Simulation summary

amorphous GaZnO_x (Ga/Zn = 5/1), O atom (neighbours Ga at 1.86 Å (which has 4 O), Ga at 1.90 Å (5 O), Ga at 2.13 Å (5 O), Zn at 2.15 Å (3 O); 3.45 Å from the defect) at an O vacancy (charge 0; the missing O was bonded to 2 Ga and 1 Zn; nearest metals Zn at 1.6 Å, Ga at 1.7 Å, Ga at 1.7 Å, Ga at 3.2 Å and Ga at 3.7 Å) by r2SCAN (remark: not checked against measurements; a learned potential made the glass; with the core hole its sign may differ) → ΔE_B(O 1s, initial state) with respect to the pristine-film O average -0.08 eV, initial-state O 1s core-level binding energy shift relative to the same atom in the defect-free structure 0.26 eV
amorphous Ga-Zn oxide (Ga:Zn = 1:5), O atom (bonded to 3 Zn; 2.80 Å from the defect) at an O vacancy holding two H (charge 0; as two H on metals; the missing O was bonded to 1 Ga and 3 Zn; nearest metals Zn at 1.6 Å, Ga at 2.0 Å, Zn at 2.2 Å, Zn at 2.3 Å and Ga at 3.3 Å) by r2SCAN (remark: not checked against measurements; a learned potential made the glass; with the core hole its sign may differ) → ΔE_B(O 1s, initial state) with respect to the pristine-film O average -0.30 eV, initial-state O 1s core-level binding energy shift relative to the same atom in the defect-free structure -0.11 eV
amorphous In-Ga-Zn oxide (In:Ga:Zn = 3:2:1), O atom (bonded to 2 In and 1 Ga; 3.84 Å from the defect) at interstitial H (charge -1; as H on metal; nearest metals In at 1.8 Å, In at 1.9 Å, Zn at 3.0 Å, In at 3.2 Å and Ga at 3.2 Å) by r2SCAN (remark: not checked against measurements; a learned potential made the glass; usually not the lowest form at this charge; includes a lasting rearrangement of the glass; without the cell's charged background, about 0.2 eV higher per unit of positive charge; with the core hole its sign may differ) → ΔE_B(O 1s, initial state) with respect to the pristine-film O average 0.04 eV, initial-state O 1s core-level binding energy shift relative to the same atom in the defect-free structure 0.12 eV
amorphous InGaO_x (In/Ga = 1/2), O atom (of a hydroxyl; neighbours Ga at 1.85 Å (which has 4 O), In at 2.25 Å (4 O); H at 0.973 Å; 0.97 Å from the defect) at interstitial H (charge -1; as a hydroxyl; nearest metals Ga at 2.5 Å, Ga at 2.6 Å, In at 2.7 Å, In at 3.2 Å and Ga at 3.2 Å) by r2SCAN (remark: not checked against measurements; a learned potential made the glass; metals trap two of the electrons, and in HSE06 such forms are almost never as stable as charge +1; without the cell's charged background, about 0.2 eV higher per unit of positive charge; with the core hole its sign may differ) → ΔE_B(O 1s, initial state) with respect to the pristine-film O average 0.44 eV, initial-state O 1s core-level binding energy shift relative to the same atom in the defect-free structure 0.09 eV
amorphous oxide with a metal composition of In:Ga:Zn = 5:1:6, O atom (bonded to 2 In and 2 Zn; to 1 In and 3 Zn without the defect; 2.56 Å from the defect) at an O vacancy holding two H (charge 0; as two H on metals; the missing O was bonded to 1 In and 2 Zn; nearest metals Zn at 1.9 Å, In at 2.1 Å, Zn at 2.1 Å, Zn at 2.8 Å and Zn at 3.0 Å) by r2SCAN (remark: not checked against measurements; a learned potential made the glass; includes a lasting rearrangement of the glass; with the core hole its sign may differ) → ΔE_B(O 1s, initial state) with respect to the pristine-film O average 0.25 eV, initial-state O 1s core-level binding energy shift relative to the same atom in the defect-free structure 0.32 eV
amorphous InZnO_x (In/Zn = 1/3), O atom (bonded to 3 In and 1 Zn; 3.85 Å from the defect) at interstitial H (charge +1; as a hydroxyl; nearest metals Zn at 2.4 Å, In at 2.5 Å, Zn at 2.5 Å, In at 2.6 Å and Zn at 3.0 Å) by r2SCAN (remark: not checked against measurements; a learned potential made the glass; without the cell's charged background, about 0.2 eV higher per unit of positive charge; with the core hole its sign may differ) → ΔE_B(O 1s, initial state) with respect to the pristine-film O average 0.17 eV, initial-state O 1s core-level binding energy shift relative to the same atom in the defect-free structure 0.08 eV
amorphous In-Ga oxide (In:Ga = 1:5), O atom (bonded to 3 Ga; 2.07 Å from the defect) at an O vacancy with two H 3.9 and 4.1 Å away (charge 0; as two H on metals; the missing O was bonded to 3 Ga; the metals nearest to the vacant site are Ga at 2.1 Å, Ga at 2.1 Å, Ga at 2.8 Å, Ga at 2.9 Å and Ga at 2.9 Å) by r2SCAN (remark: not checked against measurements; a learned potential made the glass; includes a lasting rearrangement of the glass; with the core hole its sign may differ) → ΔE_B(O 1s, initial state) with respect to the pristine-film O average 0.87 eV, initial-state O 1s core-level binding energy shift relative to the same atom in the defect-free structure 0.51 eV
amorphous GaZnO_x (Ga/Zn = 2/1), O atom (of a hydroxyl; neighbours Ga at 1.85 Å (which has 4 O), Ga at 1.90 Å (4 O); H at 0.996 Å; 1.0 Å from the defect) at interstitial H (charge -1; as a hydroxyl; nearest metals Ga at 2.4 Å, Ga at 2.4 Å, Ga at 2.6 Å, Ga at 2.9 Å and Ga at 3.0 Å) by r2SCAN (remark: not checked against measurements; a learned potential made the glass; metals trap two of the electrons; includes a lasting rearrangement of the glass; without the cell's charged background, about 0.2 eV higher per unit of positive charge; with the core hole its sign may differ) → ΔE_B(O 1s, initial state) with respect to the pristine-film O average 0.92 eV, initial-state O 1s core-level binding energy shift relative to the same atom in the defect-free structure 0.90 eV
amorphous InGaO_x (In/Ga = 1/1), O atom (bonded to 4 In; 3.61 Å from the defect) at an O vacancy with one H 4.3 Å away (charge -1; as H on metal; the missing O was bonded to 1 In and 2 Ga; the metals nearest to the vacant site are Ga at 1.6 Å, Ga at 1.7 Å, In at 1.8 Å, Ga at 2.7 Å and Ga at 4.2 Å) by r2SCAN (remark: not checked against measurements; a learned potential made the glass; metals trap two of the electrons, and in HSE06 such forms are almost never as stable as charge +1; without the cell's charged background, about 0.2 eV higher per unit of positive charge; with the core hole its sign may differ) → ΔE_B(O 1s, initial state) with respect to the pristine-film O average 0.04 eV, initial-state O 1s core-level binding energy shift relative to the same atom in the defect-free structure -0.10 eV
amorphous InZnO_x (In/Zn = 2/1), O atom (bonded to 3 In and 1 Zn; 3.14 Å from the defect) at interstitial H (charge -1; as H on metal; nearest metals In at 1.8 Å, In at 1.8 Å, In at 3.2 Å, In at 3.5 Å and In at 3.6 Å) by r2SCAN (remark: not checked against measurements; a learned potential made the glass; usually not the lowest form at this charge; includes a lasting rearrangement of the glass; without the cell's charged background, about 0.2 eV higher per unit of positive charge; with the core hole its sign may differ) → ΔE_B(O 1s, initial state) with respect to the pristine-film O average -0.19 eV, initial-state O 1s core-level binding energy shift relative to the same atom in the defect-free structure 0.06 eV
low-density a-InGaZnO4 model with ρ = 5.24 g·cm⁻³, O atom (of a hydroxyl; neighbours Zn at 2.00 Å (which has 3 O), In at 2.14 Å (5 O); H at 0.963 Å; 0.96 Å from the defect) at interstitial H (charge -1; as a hydroxyl; nearest metals Zn at 2.6 Å, In at 2.7 Å, Ga at 3.4 Å, Ga at 3.5 Å and Zn at 3.6 Å) by r2SCAN (remark: not checked against measurements; a learned potential made the glass; metals trap two of the electrons, and in HSE06 such forms are almost never as stable as charge +1; includes a lasting rearrangement of the glass; without the cell's charged background, about 0.2 eV higher per unit of positive charge; with the core hole its sign may differ) → ΔE_B(O 1s, initial state) with respect to the pristine-film O average 0.65 eV, initial-state O 1s core-level binding energy shift relative to the same atom in the defect-free structure 1.10 eV
amorphous GaZnO_x (Ga/Zn = 1/2), O atom (bonded to 1 Ga and 3 Zn; 2.43 Å from the defect) at an O vacancy holding one H (charge -1; as H on metal; the missing O was bonded to 1 Ga and 3 Zn; nearest metals Zn at 1.8 Å, Zn at 1.9 Å, Ga at 2.3 Å, Zn at 2.4 Å and Zn at 3.3 Å) by r2SCAN (remark: not checked against measurements; a learned potential made the glass; metals trap two of the electrons, and in HSE06 such forms are almost never as stable as charge +1; includes a lasting rearrangement of the glass; without the cell's charged background, about 0.2 eV higher per unit of positive charge; with the core hole its sign may differ) → ΔE_B(O 1s, initial state) with respect to the pristine-film O average -0.07 eV, initial-state O 1s core-level binding energy shift relative to the same atom in the defect-free structure 0.14 eV
amorphous oxide with a metal composition of In:Ga:Zn = 1:3:6, O atom (bonded to 1 In, 1 Ga and 1 Zn; 3.43 Å from the defect) at an O vacancy (charge 0; the missing O was bonded to 1 In, 1 Ga and 2 Zn; nearest metals In at 1.6 Å, Ga at 1.9 Å, Zn at 2.1 Å, Zn at 2.1 Å and Zn at 3.5 Å) by r2SCAN (remark: not checked against measurements; a learned potential made the glass; with the core hole its sign may differ) → ΔE_B(O 1s, initial state) with respect to the pristine-film O average -0.28 eV, initial-state O 1s core-level binding energy shift relative to the same atom in the defect-free structure 0.08 eV
am-Ga2O3, O atom (bonded to 3 Ga; 3.30 Å from the defect) (the lower in shift of 2 such) at interstitial H (charge -1; as H on metal; nearest metals Ga at 1.6 Å, Ga at 2.8 Å, Ga at 2.9 Å, Ga at 3.0 Å and Ga at 3.2 Å) by r2SCAN (remark: not checked against measurements; a learned potential made the glass; usually not the lowest form at this charge; without the cell's charged background, about 0.2 eV higher per unit of positive charge; with the core hole its sign may differ) → ΔE_B(O 1s, initial state) with respect to the pristine-film O average 0.18 eV, initial-state O 1s core-level binding energy shift relative to the same atom in the defect-free structure -0.11 eV
amorphous In2O3, O atom (bonded to 3 In; 2.96 Å from the defect) at interstitial H (charge -1; as H on metal; nearest metals In at 1.9 Å, In at 2.0 Å, In at 2.9 Å, In at 3.3 Å and In at 3.4 Å) by r2SCAN (remark: not checked against measurements; a learned potential made the glass; the structure isn't a minimum in HSE06; usually not the lowest form at this charge; without the cell's charged background, about 0.2 eV higher per unit of positive charge; with the core hole its sign may differ) → ΔE_B(O 1s, initial state) with respect to the pristine-film O average -0.64 eV, initial-state O 1s core-level binding energy shift relative to the same atom in the defect-free structure -0.15 eV
amorphous oxide with a metal composition of In:Ga:Zn = 2:3:1, O atom (bonded to 3 In; 3.97 Å from the defect) at an O vacancy with one H 2.9 Å away (charge -1; as H on metal; the missing O was bonded to 1 In and 2 Ga; the metals nearest to the vacant site are Ga at 1.4 Å, Ga at 1.6 Å, In at 2.2 Å, Ga at 2.8 Å and Ga at 3.5 Å) by r2SCAN (remark: not checked against measurements; a learned potential made the glass; metals trap two of the electrons, and in HSE06 such forms are almost never as stable as charge +1; without the cell's charged background, about 0.2 eV higher per unit of positive charge; with the core hole its sign may differ) → ΔE_B(O 1s, initial state) with respect to the pristine-film O average -0.42 eV, initial-state O 1s core-level binding energy shift relative to the same atom in the defect-free structure 0.02 eV